DFT results

According to CCSD(T)//ωB97X-D3(BJ), the gas-phase dissociative ionization e⁻ + AlMe2(tBu) → AlMe(tBu)⁺ + CH3 + 2 e⁻ (remark: not checked against measurements) has a minimum energy thermochemically required for the reaction at 0 K of 9.54 eV.
According to DD-RSH-CAM, the W interstitial (W_i) in cubic strontium titanium trioxide in Pm-3m (remark: a lower state may be missing; an unsure finite-size correction; this method missed its lab check on levels) has a photoluminescence linewidth at room temperature for recombination of a valence-band hole with the defect in charge state +5 of 0.65 eV.
According to r2SCAN+rVV10, 5-atom Cu cluster on a free-standing MoS2 monolayer with 1/16 of the top-layer S atoms removed (lowest flat-lying form) (remark: the flat form isn't level) has a shortest Cu-Cu distance in the cluster of 2.27 Å, a d_min to surface S of 2.19 Å, a net atomic charge summed over the cluster, Bader method of 0.79 e, a net Hirshfeld spin moment of the cluster of 0.1 Bohr magnetons and a cluster–support adhesion energy, E_adh (gas-phase cluster fixed in the adsorbed geometry as reference, positive for binding) of 5.30 eV.
At the HSE06-D3(BJ)//r2SCAN+rVV10 level, the etch step (*Si)SiI3 + I(g) → *Si• + SiI4(g) (I• breaking the last Si-Si back bond) on Si(111):H with one H per top Si (1.15 nm² cell) (remark: not checked against measurements; its electronic state is in doubt; without the halogen atom's spin-orbit coupling) shows a reaction energy from the separated reactants to the adsorbed products, before desorption of -0.67 eV.
At the HSE06 level, Se_Hf in free-standing monolayer 1T-HfSe2 (remark: such values missed their lab check) shows a (0/2−) transition level above the valence band of 1.42 eV, a (0/2−) transition level below the conduction band of -0.06 eV and an ε(0/-2) − E_vac of -4.71 eV.
At the ωB97M-V//ωB97X-D3(BJ) level, the gas-phase dissociative electron attachment e⁻ + Mo(iPr)Cl5 → MoCl5 + iPr⁻ (remark: not checked against measurements) shows a minimum energy thermochemically required for the reaction at 0 K of 0.74 eV.
According to rev-vdW-DF2, SiH2SiH2(ads) → 2 SiH2(ads) on CoSi2(111) with Si termination (remark: this method missed its lab check; a bond is so stretched that an adsorbate may be little more than its pieces; no saddle was found on the path) has a barrier along the proposed path, relative to the adsorbed reactant of 0.02 eV.
According to r2SCAN + harmonic transition-state theory, interstitial H diffusion in OsAl in Pm-3m (no tunneling) (remark: not checked against measurements) has a deuterium-to-hydrogen diffusivity ratio at 100 °C of 0.58, a deuterium-to-hydrogen diffusivity ratio at 400 °C of 0.66 and a deuterium-to-hydrogen diffusivity ratio at 800 °C of 0.69.
At the r²SCAN level, copper in Fm-3m (in shear on (001) along [100], other stresses relaxed) shows a lowest Christoffel eigenvalue ρv² over all propagation directions at 10.5% shear strain of 3.6 GPa.
According to RPBE//r2SCAN+rVV10, an initially adsorbate-free β-Ga2O3(010) surface in a rearranged configuration, with O atoms replaced at an areal density of 5.1 nm⁻², each by 2 Cl (1.37 nm² cell) (remark: a rebuilt layer, which a real surface needn't reach) has a change in the vacuum level from the unmodified surface, with potentials aligned deep in the slab of 0.26 eV.
According to r²SCAN, the Al–F complex (Al_Ga–F_i) in gallium mononitride (charge +1, Cs symmetry, atom: the defect's Al, with 1 F and 3 N as neighbours) has a largest wavenumber from the one-atom partial Hessian (rest of the lattice frozen) of 515 cm-1, a ν̃_E (intermediate-stiffness axis, all other atoms fixed) of 504 cm-1 and an Einstein-oscillator wavenumber ν̃_E for one atom vibrating along its axis of smallest force constant in an otherwise rigid lattice of 371 cm-1.
At the ωB97M-V/SMD//B3LYP-D4 level, the first intermediate in the aqueous cleavage of the Si-O bond of SiF2-O in the ring SiF2O(SiH2O)2 (a cluster model of strained SiO2) by HF with H3O⁺ (3 further explicit waters, etchant at 1 mol/L, its parts already together, associative path; at this point: adduct) shows a WBI of the Si–O bond to the leaving group of 0.53, a partial charge on the central Si from IAO population analysis of 2.00 e and an intrinsic atomic orbital (IAO) charge of the departing oxygen of -0.99 e.
According to scalar-relativistic r2SCAN, an isolated pair of neutral Tc and Cd atoms (lowest electronic state found, head-on collision, by centre-of-mass energy) (remark: not checked against measurements; r2SCAN's free Tc atom has a configuration that isn't the lowest in CCSD(T)) has an apsis of the collision at 1 eV of 2.197 Å, an apsis of the collision at 3 eV of 2.017 Å, an apsis of the collision at 10 eV of 1.756 Å, an apsis of the collision at 30 eV of 1.492 Å and an apsis of the collision at 100 eV of 1.185 Å.
At the r2SCAN+rVV10 level, pseudomorphic cobalt on a bare WC (0001) surface terminated by tungsten (1 monolayer) shows a work function of 4.35 eV, a nearest-neighbor distance from the first layer to substrate W of 2.57 Å, a Bader charge per atom in the first layer of -0.19 e, an absolute Hirshfeld spin moment per atom of the top layer of 1.83 Bohr magnetons and an εd − EF (top layer) of -1.49 eV.
At the rev-vdW-DF2//r2SCAN+rVV10 level, the reaction AsH2* → AsH* + H* (decomposition of an adsorbed fragment; the group's H moves to a surface As atom that is three or more bonds from its site, and its As atom bonds to a surface As atom that is three or more bonds from its site) at two bonded surface atoms (Ga-AsH2 and As-H) on otherwise unpassivated GaAs(110) surface (1.35 nm² cell) (remark: r2SCAN+rVV10 missed its lab check on barriers; a lower path may exist) shows a forward reaction barrier, Ea,fwd of 1.44 eV and a ΔE‡_rev of 0.09 eV.
According to DLPNO-CCSD(T)/CBS//B3LYP-D4 plus ωB97M-V/SMD solvation with no outer waters, [HfF(OH)(H2O)5]²⁺(aq) + HF(aq) ⇌ [HfF2(H2O)6]²⁺(aq) (remark: not checked against measurements, and ωB97M-V/SMD's mean absolute error on binding constants is 8.1 log units) has a log10 equilibrium constant (25 °C) of 7.6.